First-principles data

With RPBE at r2SCAN's lattice, we obtain for the Va_Sc–H_i center in cubic Sc2O3 in Ia-3 (C1 geometry, q = -2) a H-O bond distance at the defect site of 0.993 Å and a H···O distance from the defect H atom to the nearest acceptor it points toward of 1.837 Å.
With LAK on r2SCAN geometries, we obtain for a Ga atom (bonded to 4 O at 1.81 to 1.98 Å) in amorphous In-Ga mixed oxide with a molar In-to-Ga ratio of 1:5 (sample 3, generated by quenching, no defect introduced) (remark: such values missed their lab check; a learned potential made the glass) a gallium-71 quadrupolar coupling C_Q of -24.7 MHz.